Calculated properties

crystal	system	functional	length of the Cu-P bond to the dissociating ligand before dissociation [Å]	summed Wiberg-Mayer bond order to the departing ligand	relaxed bond stiffness (inverse compliance) of the bond being cleaved [N/m]	q_Bader(leaving ligand) in the reactant [e]	vertical bond dissociation energy, electronic energy only [kJ mol⁻¹]
the gas-phase reaction CuCl(PF3) → CuCl + PF3	-	PBE0-D3(BJ)	2.092	0.58	186	0.13	165
gas-phase reaction Cu(nacnac)(PMe3) → Cu(nacnac) + PMe3	nacnac: N,N'-dimethyl-2,4-pentanediiminato	PBE0-D3(BJ)	2.135	0.50	161	0.16	183